First-principles data

DD-PBE0 on HSE06 geometries run on β-Si3N4 (P63/m), C on N's site next to interstitial H, charge -1, spin 1/2, on the N site with 3 Si at a mean 1.74 Å, about Cs symmetry, nucleus: N with 3 Si at 1.71 to 1.74 Å, 1.74 Å from the atom with the most spin, mean of 2 alike, the lower in isotropic coupling's size of 2 such (remark: this charge is never the stable one) finished: isotropic hyperfine parameter A_iso of ¹⁴N = 13.6 MHz, ¹⁴N dipolar HFCC A_dip (A∥ = A_iso + 2A_dip) = 1.13 MHz, quadrupolar coupling constant CQ for nitrogen-14 = -2.36 MHz, net spin within the atom's Voronoi cell = 0.042 electrons